First-principles data

trigonal CdZn4Te5 (cadmium zinc telluride) (P3m1) by r2SCAN+rVV10 and r2SCAN => strongest infrared line 175 cm-1, strongest infrared line's intensity 589 km/mol, total infrared intensity 1288 km/mol, highest polar longitudinal frequency 205 cm-1; vs expt.: Cd0.2Zn0.8Te (alloy, F-43m): zone-centre LO phonon 201 cm⁻¹ (single crystal, 293 K, main mode of mixed crystal, IR reflectivity)
Zr2RuPdBi2 (I-42d), at 600 K by r²SCAN => lattice thermal conductivity 4.1 W/(m K), isotopically pure lattice thermal conductivity 4.1 W/(m K), lattice thermal conductivity in 100 nm grains 2.8 W/(m K), lattice thermal diffusivity 2.2 mm²/s, isochoric heat capacity 1.84 MJ/(m³ K), heat capacity weighted anharmonic linewidth percent of frequency 1.3